orthorhombic HfSi₂GeO₈ in Cmm2; vdW-DF-cx; hole mass (harmonic mean over directions): 1.696 m_e
orthorhombic Na₂CdI₄ in Cmmm; TASK (remark: doubtful); hole mass (harmonic mean over directions): 1.179 m_e